Simulation summary

a single Co adatom on two layers of pseudomorphic Ni on Cu(100) by DFT-PBEsol (remark: the same calculation in r2SCAN+rVV10 missed its lab check on metal adatoms; the added element's arrangement is assumed) => adsorption energy from the free atom (negative if bound) -4.873 eV
4H-SiC(0001), with one OH on each top Si atom, ordered monolayer of the aminosilane C16H21NSi (O-H* + R-SiMe2(NMe2) → O-SiMe2R* + HNMe2, R = biphenyl-4-yl) by BEEF-vdW on rev-vdW-DF2 geometries (remark: not checked against measurements; on the hexagonally stacked one of this polytype's two terraces; a small difference, which magnifies errors; at one density or more, the reference surface relaxed to a lower form) => reaction energy per added molecule (on going from 2.04 to 2.44 per nm², negative if favourable) 2.3 eV
reaction of adsorbed TiCl4 with adsorbed SiI3 to adsorbed TiCl3 and adsorbed SiClI3 on Si-terminated C49-TiSi2(021) (axes a < c < b) by optB88-vdW//rev-vdW-DF2 (remark: this method puts whole depositions too far uphill; the surface itself rearranges; an adsorbate has partly split) => reaction energy (each species adsorbed separately) 0.18 eV
monoclinic HfO2, substitutional vanadium impurity at the Hf site, charge 0, spin 1/2, about C1 symmetry, nucleus: O with 3 Hf at 2.14 to 2.25 Å and 1 V at 2.18 Å, 2.18 Å from the atom with the most spin by PBEsol on HSE06 geometries => isotropic ¹⁷O hyperfine coupling a 2.66 MHz, axial ¹⁷O hyperfine coupling b (A∥ = a + 2b) -2.75 MHz, quadrupole coupling eQVzz/h of ¹⁷O -1.80 MHz, net spin on the atom (in its Voronoi cell) 0.007 electrons
α-cristobalite SiO2(101) slab bearing 4.9 single silanols (≡Si-OH) per square nanometer of surface, band of the bend of OH bonded to Hf and Si (one mode per cell) at the reacting site before the step O-HfBr3* + H → O-HfBr2* + HBr (earlier: HfBr4 binds at O-H and loses Br as HBr), 1.6 nm² cell by rev-vdW-DF2 (remark: such values missed their lab check in r2SCAN+rVV10) => harmonic wavenumber 1129 cm-1
amorphous-phase In2O3, O atom (bonded to 4 In at 2.02 to 2.33 Å), defect-free, quenched sample 5 by DFT-r2SCAN (remark: such values missed their lab check; a learned potential made the glass; the sign means little, as η is near 1) => quadrupole coupling C_Q of ¹⁷O -1.85 MHz, field-gradient asymmetry η 0.95
F-terminated wurtzite ZnO(10-10) with 11.9 F/nm², ligand transfer F* + Zn(C2H5)2 → C2H5* + ZnF(C2H5), which hands C2H5 to a top Zn atom (originally bonded to 4 F and 1 O), 1.34 nm² cell by RPBE//r2SCAN+rVV10 (remark: not checked against measurements; other bonds change too; the surface is metastable, as it has a lower form) => reaction energy (from the most strongly bound state found to the separated products) 0.02 eV
amorphous Al2O3 with 7.2 OH per nm², band of the O-H stretch of hydrogen-bonded OH bonded to two Al (the lower in wavenumber of 2 such; one mode per cell), 1.1 nm² cell by DFT-PBEsol (remark: not checked against measurements; one small patch, and a learned potential made the glass; rough, from few k-points) => infrared intensity (per cell, summed over both in-plane directions) 1400 km/mol
beta-Ga2O3, Ga interstitial adjacent to a substitutional Ca impurity at the Ga site, charge +1, spin 1/2, on the Ga site with 6 O at a mean 2.00 Å, about C1 symmetry, nucleus: O with 3 Ga at 1.82 to 1.84 Å, 1.82 Å from the atom with the most spin by DD-PBE0 on HSE06 geometries (remark: this charge is never the stable one) => isotropic ¹⁷O hyperfine coupling a -83.5 MHz, axial ¹⁷O hyperfine coupling b (A∥ = a + 2b) -8.07 MHz, quadrupole coupling eQVzz/h of ¹⁷O 6.15 MHz, net spin on the atom (in its Voronoi cell) 0.056 electrons
amorphous InGaZnO_x (In/Ga/Zn molar ratio 3/1/1), O atom (bonded to 3 In; 2.79 Å from the defect) at an O vacancy holding one H (charge -1; as H on metal; the missing O was bonded to 2 In, 1 Ga and 1 Zn; nearest metals Zn at 2.0 Å, Ga at 2.1 Å, In at 2.3 Å, In at 2.5 Å and In at 3.2 Å) by DFT-r2SCAN (remark: not checked against measurements; a learned potential made the glass; it may ionize in a larger cell; metals trap two of the electrons, and in HSE06 such forms are almost never as stable as charge +1; without the cell's charged background, about 0.2 eV higher per unit of positive charge; with the core hole its sign may differ) => initial-state O 1s binding-energy shift (relative to its element's mean in the defect-free film) -0.28 eV, initial-state O 1s binding-energy shift (relative to the same atom without the defect) -0.14 eV
SiO2 on (001)-oriented Si, O atom (bonded to 2 Si at 1.63 Å with an angle of 144°; 3.1 Å from the defect's centre; 1.0 Å into the Si from the interface) at a Si dangling bond (backed by three Si, a model of the Pb1 centre) with B in place of the Si (charge -1; spin moment 1 μB; 1.0 Å into the Si from the interface) in a stack by DFT-HSE06 (remark: one small model of the interface) => intrinsic-atomic-orbital (IAO) charge of O (ground state) -0.90 e
β-Si3N4(0001) with 6.0 OH and 6.0 NH per nm², etch step (*N)2(*NH)Si(OH) + HF(g) + NH3(g) → (*N)2(*NH)SiF + H2O(g) + NH3(g) (HF replacing OH, with NH3 as the proton's relay), 1.50 nm² cell by HSE06-D3(BJ)//r2SCAN+rVV10 (remark: r2SCAN+rVV10 missed its lab check on barriers; a higher saddle may lie on the way; a lower path may exist; a proton is already shared or passed in the adsorbed state; the saddle covers only a later part of the step; the surface is metastable, as it has a lower form) => activation barrier (from the adsorbed state) 1.53 eV
a-InZnO (In:Zn = 1:5), Zn atom (bonded to 4 O; 3.41 Å from the defect) at an O vacancy (charge 0; the missing O was bonded to 1 In and 3 Zn; nearest metals Zn at 1.6 Å, Zn at 2.1 Å, Zn at 2.3 Å, In at 2.6 Å and Zn at 3.3 Å) by DFT-r2SCAN (remark: not checked against measurements; a learned potential made the glass; with the core hole its sign may differ) => initial-state Zn 1s binding-energy shift (relative to its element's mean in the defect-free film) 0.02 eV, initial-state Zn 1s binding-energy shift (relative to the same atom without the defect) 0.09 eV
SnSSe on SnSe2 with the Se plane at the interface (Se-Sn-S upward), AbC BcA stacking, sites lettered from the bottom, anions in capitals, strained to a common lattice by DFT (LDA) (remark: not checked against measurements) => calculated band gap 0.35 eV
heavily Ge-doped InN (P6₃mc) at a doping level of 4.5×10²⁰ cm⁻³ (1.39% of In replaced), periodic array of neutral dopants, at the undoped r2SCAN lattice, site symmetry 3m by DFT-r2SCAN (remark: not checked against measurements) => mean nearest-neighbor distance of Ge 1.919 Å, shortest nearest-neighbor distance of Ge 1.917 Å, longest nearest-neighbor distance of Ge 1.919 Å, displacement of Ge from the lattice site 0.01 Å, mean nearest-neighbor distance of the replaced atom in the undoped host 2.163 Å
zincblende AsGa [F-43m], substitutional S impurity at the As site adjacent to a substitutional O impurity at the As site, charge +1, spin 1/2, about Cs symmetry, nucleus: Ga with 2 As at 2.48 Å and 1 S at 2.50 Å, with the most spin by PBEsol on HSE06 geometries (remark: this charge is never the stable one) => net spin on the atom (in its Voronoi cell) 0.350 electrons
ordered Hf0.5Zr0.5O2 [Pc], O interstitial adjacent to a substitutional Ta impurity at the Hf site, an ordered alloy, in its lowest form at each charge by DD-r2SCAN (remark: not checked against measurements) => lowest principal value of the elastic dipole (positive if it expands the crystal) (charge -1, Fermi level at the valence band top) -5.0 eV, middle principal value of the elastic dipole (positive if it expands the crystal) (charge -1, Fermi level at the valence band top) -1.3 eV, highest principal value of the elastic dipole (positive if it expands the crystal) (charge -1, Fermi level at the valence band top) 13.8 eV
clean, 2×1-reconstructed (001) face of silicon, band of the symmetric Sn-H stretch of SnH2 bonded to Ge (one mode per cell) at the reacting site after the step SnH4(g) → SnH3* + H* (at neighbouring atoms of two dimers in one row (bare Si and bare Ge)), 2.4 nm² cell by r2SCAN+rVV10 (remark: not checked against measurements; the product may have lower forms) => infrared intensity (per cell, field normal to the surface) 63 km/mol
adsorbate-free Mo(110), surface Mo atom (bonded to 10 Mo, and to 2 C of the adsorbate; 0.1 Å above the adsorbate-free surface's top heavy atom) beside intact adsorbed RuCp2, coverage 0.89 per nm² by r2SCAN on r2SCAN+rVV10 geometries (remark: partly dissociated, with a bond stretched by over 18%) => Bader charge of Mo (ground state) 0.24 e, Bader charge of Mo (with the core hole, counting its charge) -0.20 e
water-induced splitting of the Si–N linkage of SiF3-NHSiF3 (a molecular model of silicon nitride) in aqueous media, 3 further explicit waters, in pure water, associative path by ωB97M-V/C-PCM//B3LYP-D4 (remark: this method missed its lab check; ωB97M-V's Si-N barriers are far below those from measured etch rates) => Gibbs energy barrier at 25 °C (largest rise from the reactants or any minimum reached first) 31.9 kJ/mol, log10 of the Eyring rate per bond in s⁻¹ (25 °C, in pure water) 7.2
pristine GaN(10-10) surface, reaction NH3 → NH2* + H* (dissociative adsorption), 0.99 nm² cell by ωB97M-V//r2SCAN+rVV10 (remark: r2SCAN+rVV10 missed its lab check on barriers) => activation barrier (from the adsorbed state) 0.29 eV, transition-state energy (relative to the separated reactants) -1.31 eV, reverse barrier 0.38 eV
amorphous In-Ga-Zn oxide (In:Ga:Zn = 10:1:1), O atom (bonded to 3 In and 1 Ga at 1.90 to 2.29 Å), defect-free, quenched sample 5 by DFT-r2SCAN (remark: such values missed their lab check; a learned potential made the glass) => quadrupole coupling C_Q of ¹⁷O -1.61 MHz, field-gradient asymmetry η 0.78
(001)-oriented monoclinic HfO2 on amorphous SiO2, Hf atom (bonded to 5 O at 1.89 to 2.25 Å and 1 H at 2.01 Å; bonded to the added H; 1.2 Å into the monoclinic HfO2 from the interface) at interstitial H (charge -1; 0.4 Å into the monoclinic HfO2 from the interface) in a stack by DFT-HSE06 (remark: one small model of the interface) => intrinsic-atomic-orbital (IAO) charge of Hf (ground state) 1.52 e
CZr [Fm-3m], Zn dissolved, rich limits set by the pure elements or spontaneous vacancies, ignoring other compounds by DFT-r2SCAN (remark: this method missed its lab check; this route is in doubt) => equilibrium activation energy of diffusion by Zr vacancies, from its most stable site (Zr-rich) 12.11 eV, equilibrium activation energy of diffusion by Zr vacancies, from its most stable site (C-rich) 8.67 eV